Simulation summary

a-InGaZnO (In:Ga:Zn = 2:2:1), O atom (bonded to 2 In and 2 Ga at 1.82 to 2.59 Å), defect-free, quenched sample 8 / HSE06 on r2SCAN geometries (remark: such values missed their lab check; a learned potential made the glass) / C_Q(¹⁷O) 3.57 MHz
otherwise clean silicon (001)-(2×1) surface, reaction CH3* + H* → CH4(g) (recombinative desorption) at facing atoms of two dimer rows (Si-CH3 and Si-H), 2.36 nm² cell / rev-vdW-DF2//r2SCAN+rVV10 (remark: not checked against measurements; a bare dimer is flat rather than buckled in some state; a state with two lone dangling bonds may have a lower, spin-polarized form) / reaction energy to the separated products 1.26 eV / E_rxn, adsorbed final state, no desorption 1.36 eV / energy cost of desorbing the gaseous product from the surface -0.10 eV
gas-phase oxidative addition Ir(C2H4)Cp + CH3OH → IrH(C2H4)(CH3O)Cp / ωB97X-D3(BJ) / reaction entropy change ΔS at 298 K and a pressure of 1 bar -176.2 J/(mol K) / ZPE contribution to the enthalpy of reaction 5.2 kJ/mol
the reaction Al(CH2CHCH2)(C2H5)* → Al(C2H5)* + CH2CHCH2* on Al/Co-terminated CoAl(110) / optB88-vdW//rev-vdW-DF2 (remark: the same calculation in rev-vdW-DF2 missed its lab check) / transition-state energy relative to the adsorbed reactant 0.22 eV
O loss from adsorbed MoO(OH)Cl2 to give Mo(OH)Cl2* and O* on β-Mo2N(001) with Mo/N termination / optB88-vdW//rev-vdW-DF2 (remark: the same calculation in rev-vdW-DF2 missed its lab check; the program warned about an electronic state) / transition-state energy relative to the adsorbed reactant 1.60 eV
clean AlN(000-1) 2x2, Al adatom model, reaction In(CH3)3(g) → In(CH3)2* + CH3* (dissociative adsorption; In(CH3)2 goes to the N rest atom and CH3 to the Al adatom) at an adatom and the nearest rest atom (bare Al and bare N), 1.00 nm² cell / HSE06-D3(BJ)//r2SCAN+rVV10 (remark: not checked against measurements; other bonds change too) / reaction energy from separated reactants to product -5.15 eV
the aqueous cleavage of the In-N bond of In(OH)2(H2O)-NHIn(OH)2(H2O) (a cluster model of InN) by H3PO4, 3 further explicit waters, etchant at 1 mol/L, a path on which the metal first binds the new group / PBE0-D3(BJ)/SMD//B3LYP-D4 (remark: this method missed its lab check; includes the metal's uptake of water; the metal may hold too few waters; forms with a further bridge, which can be much lower, were left out) / G_rel of the reactant complex (RC) at 25 °C, with the infinitely separated reactants set to zero -77.6 kJ/mol / free energy of the In–O bond-forming transition state TS1 relative to the isolated reactants at 25 °C -47.3 kJ/mol / free-energy difference at 25 °C (first intermediate, with the bond intact and a non-water entering group attached to the metal, minus separated reactants) -90.5 kJ/mol / ΔG_TS2 relative to the free reactants (In-O bond forming, T = 25 °C) -64.4 kJ/mol / ΔG(IM2) relative to isolated reactants (bond unbroken, new metal-bound group other than H₂O, T = 25 °C) -83.1 kJ/mol / Gibbs free energy of TS3 (In-N bond cleavage and H transfer) relative to the separated reactants at 25 °C -17.9 kJ/mol
free-standing (111) slab of monoclinic (P21/c) ZrO2 with 5 cation layers, with 1 × (3 O replaced by 2 N) on each face per 49 Å² cell / r2SCAN+rVV10 (remark: not checked against measurements) / mean bond length of surface oxygen with 4 cation neighbours 2.23 Å / avg. Bader charge of surface O (CN = 4) -1.38 e